Calculated properties

amorphous SiO<sub>2</sub> sandwiched between TaN(001) electrodes with 4.0 additional O atoms/nm², model's 26 N atoms bonded to five Ta in the electrode in a stack by PBEsol on r2SCAN geometries (remark: atoms' shifts narrowly missed their lab check; one small model of the interface) => mean N 1s XPS binding-energy shift (initial-state approximation, referenced to the mean line position inside the electrode) -0.52 eV, minimum initial-state ΔE<sub>B</sub>(N 1s) relative to the mean E<sub>B</sub> inside the electrode -0.89 eV, highest nitrogen 1s core-level binding-energy shift (initial state) from the average over the interior of the electrode -0.08 eV
HfO<sub>2</sub> on (0001) GaN, model's 3 N atoms bonded to three Ga and one H in the GaN in a stack by PBEsol on HSE06 geometries (remark: atoms' shifts narrowly missed their lab check; one small model of the interface) => mean initial-state N 1s binding energy shift relative to the average in the GaN interior 0.11 eV, lowest value of the initial-state N 1s core-level shift (CLS) with the mean line inside the GaN set to zero -0.20 eV, max ΔBE(N 1s), initial state only, vs. the mean line inside the GaN 0.31 eV
m-HfO<sub>2</sub>(010) with TiN(001) top and bottom electrodes, model's 12 N atoms bonded to five Ti and one Hf in the electrode in a stack by PBEsol on r2SCAN geometries (remark: atoms' shifts narrowly missed their lab check; one small model of the interface; the stack has a lower, rebuilt form) => mean N 1s XPS binding-energy shift (initial-state approximation, referenced to the mean line position inside the electrode) -0.03 eV, minimum initial-state ΔE<sub>B</sub>(N 1s) relative to the mean E<sub>B</sub> inside the electrode -0.20 eV, highest nitrogen 1s core-level binding-energy shift (initial state) from the average over the interior of the electrode 0.12 eV
(010)-oriented monoclinic ZrO<sub>2</sub> between two (001)-oriented TiN electrodes with O added at an areal density of 5.5 nm⁻², model's 26 N atoms bonded to five Ti in the electrode in a stack by PBEsol on r2SCAN geometries (remark: atoms' shifts narrowly missed their lab check; one small model of the interface) => mean N 1s XPS binding-energy shift (initial-state approximation, referenced to the mean line position inside the electrode) -0.66 eV, minimum initial-state ΔE<sub>B</sub>(N 1s) relative to the mean E<sub>B</sub> inside the electrode -0.83 eV, highest nitrogen 1s core-level binding-energy shift (initial state) from the average over the interior of the electrode -0.27 eV
Si<sub>3</sub>N<sub>4</sub>/GaN stack with interfaces on the polar GaN faces, model's 9 N atoms bonded to two Si and one Ga in the amorphous Si3N4 in a stack by PBEsol on HSE06 geometries (remark: atoms' shifts narrowly missed their lab check; one small model of the interface; includes this model's interface dipole) => mean initial-state N 1s binding energy shift relative to the average in the GaN interior -0.94 eV, lowest value of the initial-state N 1s core-level shift (CLS) with the mean line inside the GaN set to zero -1.18 eV, max ΔBE(N 1s), initial state only, vs. the mean line inside the GaN -0.57 eV
SiO<sub>2</sub>-covered Si<sub>3</sub>N<sub>4</sub> (model 2), model's 14 N atoms bonded to two Si and one H in the amorphous Si3N4 in a stack by PBEsol on HSE06 geometries (remark: atoms' shifts narrowly missed their lab check; one small model of the interface) => avg. initial-state N 1s CLS vs. mean BE in the a-Si<sub>3</sub>N<sub>4</sub> interior -0.17 eV, lowest initial-state shift ΔE<sub>B</sub> of the N 1s level relative to its mean in the interior of the amorphous Si<sub>3</sub>N<sub>4</sub> -0.85 eV, highest initial-state contribution to the nitrogen 1s binding-energy shift relative to the mean line inside the a-Si<sub>3</sub>N<sub>4</sub> 0.37 eV
amorphous Ta<sub>2</sub>O<sub>5</sub> sandwiched between TiN(001) electrodes with 5.2 additional O atoms/nm², model's 24 N atoms bonded to five Ti in the electrode in a stack by PBEsol on r2SCAN geometries (remark: atoms' shifts narrowly missed their lab check; one small model of the interface) => mean N 1s XPS binding-energy shift (initial-state approximation, referenced to the mean line position inside the electrode) -0.75 eV, minimum initial-state ΔE<sub>B</sub>(N 1s) relative to the mean E<sub>B</sub> inside the electrode -0.88 eV, highest nitrogen 1s core-level binding-energy shift (initial state) from the average over the interior of the electrode -0.62 eV